Simulation summary

Within HSE, MgZn3TeS3 (Cmc2_1, #36) is found to have a calculated band gap of 2.99 eV.

MnIr2Be (Fm-3m, #225) was studied in r²SCAN, where its elastic shear modulus equals 128 GPa and its modulus of elasticity in tension equals 328 GPa.

the Zr5Ir3C(0001) surface (P6_3/mcm, #193) was studied in r²SCAN, where its surface energy σ equals 2.02 J m-2.

Li15Ni2Co15C64O64 (R3m, #160) was studied in HSE, where its calculated band gap equals 2.22 eV.